Calculated properties

compound, symmetry, functional, E_form [eV per atom], measured
AlN (aluminum nitride), P4332, r2SCAN, -0.89, "AlN (hexagonal, P63mc): formation enthalpy -318 kJ/mol (298.15 K)"
CaWO4, I41/amd, r²SCAN0, -2.76, "CaWO4 (I41/a): formation enthalpy -392.5 kcal/mol, or -2.837 eV/atom (298 K)"
IrPSe, P213, HSE06, -0.84, -
Sn2OF2, C2/m, HSEsol, -1.89, -
Ba7Ru8O24, Pm-3m, r2SCAN, -1.90, -
TbGeH2, Cmcm, r2SCAN, -0.48, -
TiO2 (titanium oxide), R3, r²SCANh, -3.21, "TiO2 (phase not stated): formation enthalpy -944.7 kJ/mol, or -3.264 eV/atom (298 K)"
CoNi2Si6 (cobalt nickel silicide), Immm, r2SCAN, -0.41, -